r²SCAN gives stannite copper cadmium tin sulfide (space group I-42m) ([100] axis strained uniaxially by -0.5%) a strain energy per atom of 0.079 meV per atom and a uniaxial stress (tension positive) of -0.212 GPa.
MACE-MPA-0 (machine-learned potential) predicts that trigonal Ba2NiAg3Si2 (space group P3m1) (same cell size and shape as Ba2NiCu3Si2) has a c44 of 21.23 GPa, a Poisson's ratio (Voigt–Reuss–Hill average) of 0.364, a longitudinal sound velocity vl (polycrystalline) of 4.180 km s⁻¹, a transverse sound velocity vt of the polycrystalline aggregate of 1.931 km s⁻¹ and a ΘD (elastic) of 232.1 K.
GGA-PBEsol predicts that monoclinic Zr2Nb2Cr6CoNi (space group P2/m) (same cell size and shape as Ta2Nb2Cr6CoNi) has a mean density of states in a window of roughly ±0.4 eV centred on EF of 1.209 states/eV per atom.
GFN1-xTB (tight binding) gives rhombohedral Ti3NbC2N2 (space group R-3m) an average volume per atom of 9 Å³ per atom.
SCAN predicts that tetragonal ordered Sr0.5Ca0.5RuO3 (space group P4/mmm) (remark: doubtful: the run may have ended in a false, metastable or unconverged electronic or spin state) has a mean density of states in a window of roughly ±0.2 eV centred on EF of 0.859 states/eV per atom, a spin polarisation near the Fermi level of -2.41 % and a maximum site-projected spin moment of 0.063 Bohr magnetons.
HSE06+D3 gives monoclinic ZrS3 (zirconium trisulfide) (space group P2_1/m) ([001] axis strained uniaxially by -0.75%) a longest Zr bond length in the first coordination shell of 2.715 angstrom and a mean transverse normal strain of 0.049 %.
MACE-MPA-0 (machine-learned potential) predicts that Ga6C3N2 (space group R-3m) has a shear modulus (VRH average) of 68.60 GPa, a Young's modulus (Voigt–Reuss–Hill average) of 176.7 GPa, a c11 of 251.8 GPa, a c12 of 108.4 GPa, a c13 of 76.06 GPa and a c33 of 231.5 GPa.
HSE predicts that trigonal Pb2Ge3C (space group P3m1) has a mean density of states in a window of roughly ±0.2 eV centred on EF of 0.129 states/eV per atom.
rSCAN gives CuAl2-type iron digermanide a net magnetic moment μ of 0.5 μB/atom.
BEEF-vdW predicts that cubic Fe4PtPd (space group F-43m) ([001] axis strained uniaxially by +1%) has a mean density of states in a window of roughly ±0.2 eV centred on EF of 0.704 states/eV per atom, a spin polarisation near the Fermi level of -4.77 % and a maximum site-projected spin moment of 2.361 Bohr magnetons.
PET-MAD-S 1.6 (machine-learned potential) gives AuIn2 (space group Pnma) (+2% biaxial strain in the (010) plane) a strain energy per atom of 3.695 meV per atom and a mean in-plane stress (negative in compression) of 1.228 GPa.
HSE06+D3 predicts that C8H2Cl4O4 (space group C2/m) (at 1.5 GPa) (remark: doubtful) has a me* of 2.00 m₀.
r²SCAN predicts that trigonal Mg3STe2 (space group P3m1) has a ΘD (elastic) of 227.6 K.
PBE0@PBE predicts that W4S2Se5Te (space group P3m1) has a calculated Eg^dir of 1.527 eV.
HSE gives monoclinic Al5BNP3As2 (space group Pm) ((100) biaxial strain, ε = +2%) an a-axis lattice constant of 6.366 angstrom, a b-axis length of 3.736 angstrom, a cell parameter along the c axis of 9.132 angstrom, a density of 3.078 g/cm3, an average nearest-neighbor distance ⟨dNN⟩ of 2.138 angstrom and a shortest N–neighbor distance in the first coordination shell of 1.566 angstrom.
PET-OMAD-S (machine-learned potential) gives hexagonal BaAg2 (space group P6/mmm) a shear modulus (VRH average) of 15.25 GPa, a Young's modulus (Voigt–Reuss–Hill average) of 39.76 GPa, a Poisson's ratio (Voigt–Reuss–Hill average) of 0.304, a longitudinal sound velocity vl (polycrystalline) of 2.805 km s⁻¹, a transverse sound velocity vt of the polycrystalline aggregate of 1.489 km s⁻¹ and a ΘD (elastic) of 162.3 K.